| Formula | Symmetry | Case | Theory | Density of states within about 0.2 eV of the Fermi energy [states/eV per atom] | Spin polarisation near the Fermi level [%] | Largest single-site spin moment (m$_{max}$) [μ_B] |
|---|---|---|---|---|---|---|
| Co1 Cr1 Ge2 | P2$_1$, no. 4 | under uniaxial strain of -3% in the [001] direction | GGA-PBEsol | 0.782 | -12.72 | 0.732 |